First-principles data

Task: estimate the LDA result for a neutral N vacancy (next to 3 Si) in HfSi5N8 in I-4 (28-atom cell, from the pure elements) (remark: doubtful: it includes the strain energy of another functional's geometry).
Answer: defect formation enthalpy ΔHf 5.73 eV

Q: What does PBE give for a neutral Hg vacancy (site 1 of 2) in Hg2ZnS3 in P3m1 (24-atom cell, from the pure elements)?
A: The defect formation enthalpy ΔHf is 2.19 eV.

Q: What does PET-OMat-S (machine-learned potential) give for a neutral Sn-site vacancy in ordered Sn₀.₁₂₅Si₀.₃₇₅Ge₀.₅ in P4̄3m, No. 215 (32-atom cell, chemical potentials of the pure elements)?
A: The defect formation enthalpy ΔHf is 2.31 eV.

Task: estimate the PET-MAD-S 1.6 (machine-learned potential) result for the neutral Li interstitial in CSi₉ in I4̄m2, No. 119 (50-atom cell, C-rich growth conditions).
Answer: defect formation enthalpy ΔHf -0.18 eV

Q: What does r²SCAN give for a neutral C-site vacancy in B1 tantalum carbide (32-atom cell, Ta-rich growth conditions) (remark: doubtful)?
A: The defect formation enthalpy ΔHf is -0.80 eV.

Q: What does MACE-MPA-0 (machine-learned potential) give for the neutral O interstitial in diamond cubic silicon (32-atom cell, chemical potentials of the pure elements)?
A: The defect formation enthalpy ΔHf is -2.38 eV.

Q: What does PBE give for the neutral C interstitial in TaSnS₂ in P6₃/mmc, No. 194 (32-atom cell, chemical potentials of the pure elements)?
A: The defect formation enthalpy ΔHf is 3.03 eV.

Q: What does PBE give for the neutral Si self-interstitial in Zr₆Co₄GeSi₅ in Cm, No. 8 (48-atom cell, chemical potentials of the pure elements) (remark: doubtful: it includes the strain energy of another functional's geometry)?
A: The defect formation enthalpy ΔHf is 1.52 eV.

Q: What does PET-OMat-S (machine-learned potential) give for a neutral In-site vacancy (site 2 of 3) in ordered In₁.₅Al₀.₅O₃ in R3, No. 146 (40-atom cell, chemical potentials of the pure elements)?
A: The defect formation enthalpy ΔHf is 7.29 eV.

Task: estimate the PBEsol result for a neutral Ge vacancy (site 1 of 7) in SnGe7 in P3m1 (32-atom cell, Sn-rich).
Answer: defect formation enthalpy ΔHf 2.15 eV

Task: estimate the r²SCAN result for a neutral N vacancy (next to 6 Ti) in Hf2Ti3CN4 in R-3m (40-atom cell, from the pure elements).
Answer: defect formation enthalpy ΔHf 3.01 eV

Task: estimate the LDA result for a neutral Al-site vacancy (next to 2 As and 2 Sb) in Al₃AsSb₂ in Imm2, No. 44 (30-atom cell, chemical potentials of the pure elements).
Answer: defect formation enthalpy ΔHf 3.11 eV

Q: What does PBE give for a neutral Ga antisite on the N site in wurtzite gallium nitride (in-plane strain: +0.75% biaxial, plane: (0001), cell size: 36 atoms, μ_N at the N-rich limit)?
A: The defect formation enthalpy ΔHf is 7.37 eV.

Q: What does PET-MAD-S 1.6 (machine-learned potential) give for a neutral S antisite on the W site in NbWS₄ in Pmma, No. 51 (24-atom cell, chemical potentials of the pure elements) (remark: doubtful: it includes the strain energy of another functional's geometry)?
A: The defect formation enthalpy ΔHf is 5.14 eV.

Task: estimate the PBEsol result for a neutral Zr-site vacancy in A15 Zr₃Sn (32-atom cell, Zr-rich growth conditions).
Answer: defect formation enthalpy ΔHf 1.79 eV

Q: What does PBEsol give for a neutral Mg-site vacancy (site 2 of 2) in Mg₂SnSiN₄ in I4̄, No. 82 (32-atom cell, chemical potentials of the pure elements)?
A: The defect formation enthalpy ΔHf is 5.71 eV.

Q: What does LDA give for a neutral Zn-site vacancy in Cd₂Zn₂SeTe₃ in Pmm2, No. 25 (32-atom cell, chemical potentials of the pure elements) (remark: doubtful: it includes the strain energy of another functional's geometry)?
A: The defect formation enthalpy ΔHf is 2.71 eV.

Task: estimate the PET-OMat-S (machine-learned potential) result for a neutral Mn antisite on the Ni site in L21 Ni₂MnIn (32-atom cell, chemical potentials of the pure elements).
Answer: defect formation enthalpy ΔHf 0.97 eV

Task: estimate the PBE+D3(BJ) result for the neutral S self-interstitial in ordered WS₀.₅Se₁.₅ in Pmn2₁, No. 31 (24-atom cell, chemical potentials of the pure elements).
Answer: defect formation enthalpy ΔHf 2.28 eV

Task: estimate the MACE-MPA-0 (machine-learned potential) result for a neutral Cd-site vacancy (site 6 of 6) in Cd₆SSe₅ in P3m1, No. 156 (36-atom cell, chemical potentials of the pure elements).
Answer: defect formation enthalpy ΔHf 2.51 eV

Task: estimate the PBE+rVV10L result for a neutral C-site vacancy (next to 3 Ga and 1 V) in GaVC₂ in R3m, No. 160 (28-atom cell, chemical potentials of the pure elements) (remark: doubtful: it includes the strain energy of another functional's geometry).
Answer: defect formation enthalpy ΔHf 0.38 eV

Task: estimate the rev-vdW-DF2 result for a neutral S antisite on the W site in WMoSe₂S₂ in P6̄m2, No. 187 (24-atom cell, chemical potentials of the pure elements).
Answer: defect formation enthalpy ΔHf 5.25 eV

Q: What does PBE give for a neutral Te antisite on the Sn site (site 1 of 3) in ordered SnS₁.₂₅Te₀.₇₅ in Cm, No. 8 (24-atom cell, chemical potentials of the pure elements)?
A: The defect formation enthalpy ΔHf is 0.65 eV.

Q: What does PBEsol give for a neutral O vacancy (3-fold site) in InScO3 in P63/mmc (30-atom cell, from the pure elements)?
A: The defect formation enthalpy ΔHf is 6.37 eV.

Task: estimate the WC result for a neutral Cu-site vacancy (site 1 of 4) in PdCu₇ in Pmmm, No. 47 (32-atom cell, Pd-rich growth conditions) (remark: doubtful: it includes the strain energy of another functional's geometry).
Answer: defect formation enthalpy ΔHf 1.45 eV

Q: What does PET-OMat-S (machine-learned potential) give for the neutral B interstitial in iron (Fe) in I4/mmm, No. 139 (32-atom cell, chemical potentials of the pure elements) (remark: doubtful)?
A: The defect formation enthalpy ΔHf is 0.83 eV.

Task: estimate the PW91 result for the neutral Al self-interstitial in ordered Ga₀.₂Al₀.₈As in Imm2, No. 44 (30-atom cell, chemical potentials of the pure elements) (remark: doubtful: it includes the strain energy of another functional's geometry).
Answer: defect formation enthalpy ΔHf 3.44 eV

Task: estimate the PET-OMat-S (machine-learned potential) result for the neutral O self-interstitial in α-cristobalite silica in P4₁2₁2, No. 92 (24-atom cell, Si-rich growth conditions).
Answer: defect formation enthalpy ΔHf 6.09 eV

Q: What does LDA give for a neutral Mg interstitial in Mg3Sn in P63/mmc (24-atom cell, Sn-rich) (remark: doubtful: it includes the strain energy of another functional's geometry)?
A: The defect formation enthalpy ΔHf is 1.45 eV.

Task: estimate the MACE-MPA-0+D3(BJ) (machine-learned potential) result for the neutral Li interstitial in Al₂Se₂ClBr in Pmm2, No. 25 (-1.2% biaxial strain in the (001) plane of the ordered structure, 24-atom supercell, referenced to the pure elements).
Answer: defect formation enthalpy ΔHf -1.81 eV

Task: estimate the r²SCAN result for a neutral Zn antisite on the Sb site (site 2 of 3) in La₂NiZnSb₄ in P4̄m2, No. 115 (32-atom cell, chemical potentials of the pure elements) (remark: doubtful: it includes the strain energy of another functional's geometry).
Answer: defect formation enthalpy ΔHf 0.96 eV

Q: What does optB88-vdW give for a neutral O-site vacancy (site 1 of 3) in ordered Mg₀.₂Zn₀.₈O in R3̄m, No. 166 (40-atom cell, chemical potentials of the pure elements) (remark: doubtful: it includes the strain energy of another functional's geometry)?
A: The defect formation enthalpy ΔHf is 5.88 eV.